RuIO6 in R-3
functional: DFT-r2SCAN
volume: 11.2 Å^3/atom